According to r2SCAN, KZn(SO4)Br in P4/n has a calculated smallest valence-to-conduction band separation at the same k-point of 4.90 eV.
At the HSE06 level, Na4Hf3Se14 in C2/c, no. 15 shows a calculated smallest valence-to-conduction band separation at the same k-point of 2.17 eV.